Calculated properties

MgPtMnO4 (Imma) by TPSS => maximum spin magnetic moment on a single atom 3.217 Bohr magnetons